[a mean-field microkinetic model on optB88-vdW//rev-vdW-DF2 (worse than guessing on published processes)] thermal ALD of Mo on Mo(110) from Mo(PhEt)2, then CH3CH2I, then H2, doses: 10 Pa for 2 s then 100 Pa for 10 s then 100 Pa for 10 s, with 5 s purges, PhEt: ethylbenzene (remark: this model missed its lab check; the model has no sink for the precursor's carbon, so any that stays limits growth; no growth of Mo, with solid MoC favoured; that may be false, as this functional puts deposition too far uphill): net Mo deposition per ALD cycle at 100 °C = 0.00 atoms/nm², net Mo deposition per ALD cycle at 200 °C = 0.00 atoms/nm²